{"formula": "RbNbTeO6", "sg": "Imma, orthorhombic", "xc": "r2SCAN", "energy above hull [meV/atom]": 0.0, "cohesive energy [eV/atom]": 5.00, "density [g/cm³]": 4.89, "formation energy with spin-orbit coupling [eV/atom]": -2.052}
{"formula": "Hg3CrO2F6", "sg": "C2/m", "xc": "r2SCAN+U+rVV10", "nearest neighbours (Cr–F) [Å]": 1.81, "nearest neighbours (Hg–O) [Å]": 2.02}
{"formula": "CaAg10In2", "sg": "Fmmm", "xc": "r2SCAN", "electrons per atom (filled shells, Ag 4d)": 9.9, "band centre from the Fermi level (filled shells, Ag 4d) [eV]": -4.90, "electrons per atom (filled shells, In 5s)": 1.2, "band centre from the Fermi level (filled shells, In 5s) [eV]": -6.29, "electrons per atom (filled shells, In 5p)": 2.7, "band centre from the Fermi level (filled shells, In 5p) [eV]": -3.41}
{"formula": "LaYMgZn", "sg": "P4mm, tetragonal", "xc": "r2SCAN", "width of hyperbolic range [eV]": 0.00, "mean interband ε2 from 800 to 2500 nm": 39}